Calculated properties

C at the Si site near the SiO2/polar 4H-SiC interfaces, model no. 3, 3.2 Å into the 4H-SiC from interface 1, the Si face, (0001), of 4H-SiC against SiO2, at a site bonded to 4 C
functional: DFT-r2SCAN
remark: one site in one model; shallow levels aren't counted
stable charge state q at EF = EV (4H-SiC): 0.00 e
q at EF = E_CBM (4H-SiC): -1 e